Simulation summary

V6AlGa (P-4m2), -1% biaxial strain in the (001) plane by r2SCAN => electronic density of states near the Fermi level (within about 0.4 eV) 1.188 states/eV per atom, spin polarization around the Fermi energy -12.55 %, largest single-site spin moment (m_max) 0.574 μB
Co3Au3Sn2 (Pm, no. 6) by BEEF-vdW => electronic density of states near the Fermi level (within about 0.4 eV) 0.970 states/eV per atom, largest single-site spin moment (m_max) 1.171 μB
Cd6SnS3Se4 (Cm, no. 8) by r2SCAN => electronic density of states near the Fermi level (within about 0.4 eV) 0.054 states/eV per atom
YNi4Si6 (I-42m, no. 121), keeping the YRu4Si6 lattice by HSE12s => electronic density of states near the Fermi level (within about 0.4 eV) 0.347 states/eV per atom